{"formula": "orthorhombic Hf1 Se8 Zr3", "sg": "No. 38", "xc": "PBE0@PBE", "computed bandgap [eV]": 1.9}
{"formula": "monoclinic O2 S1 Se1 Sr2", "sg": "No. 9", "xc": "HSE06@PBE", "remark": "doubtful: the cells may differ in a second way, such as a distortion that only some of them made, so their differences needn't come from the stated change", "computed bandgap [eV]": 2.3}